Simulation summary

crystal	case	method	remark	electron impact energy at maximum σ<sub>ion</sub> [eV]
gaseous Al(SiMe3)Cl2	name: dichloro(trimethylsilyl)aluminium	binary-encounter-Bethe (BEB) theory on G0W0 levels//ωB97X-D3(BJ)	not checked against measurements	66